DFT results

Mg₂RuH₆ (space group Fm3̄m) by B1WC → computed direct band gap 4.405 eV
Ag₂In₄BiSbS₄ (space group C222) by DFT-PBEsol → heat of formation -0.2 eV atom⁻¹
La3CuO6 (space group P2/m) by DFT-r2SCAN → heat of formation -3.0 eV atom⁻¹
ordered Si₀.₅Ge₀.₅ (space group P4̄m2), +0.5% biaxial strain in the (100) plane by r²SCAN-L → onset of the high-absorption region (α ≥ 10/μm) 2.028 eV, reflectance at 589 nm 45.42 %, index of refraction at 589 nm 5.042, k at 589 nm 0.671, index of refraction at 193 nm 0.831, k at 193 nm 2.660
Mn2CoPt (space group P4/mmm) by DFT-r2SCAN (remark: doubtful) → average Fermi velocity 2.937 10⁵ m/s
AgGaSO (space group C2) by DFT-HSE06 (remark: doubtful: a label or description may not fit the structure that was computed) → onset of the high-absorption region (α ≥ 10/μm) 3.560 eV, reflectance at 589 nm 18.28 %, index of refraction at 589 nm 2.493, k at 589 nm 0.048, index of refraction at 193 nm 2.279, k at 193 nm 1.110
Ba2BiTaO6 (space group C2/m), +1.5% biaxial strain in the (010) plane by DFT-HSE06 → V/N 16 Å3/atom
Hf₃Co₂Cu₃ (space group P6̄2m) by MS-B86bl → density of states within about 0.2 eV of the Fermi energy 0.800 states/eV per atom